Simulation summary

We ran r²SCAN on diffusion of interstitial antimony in RuSi (space group No. 221) and found that its magnetic moment of Sb at the transition state is 0 μ_B, its relaxation volume ΔV_rel at the transition state is 39.6 Å^3, its shortest Sb-Si interatomic distance at the saddle point is 2.33 Å and its shortest Sb-Ru interatomic distance at the saddle point is 2.41 Å.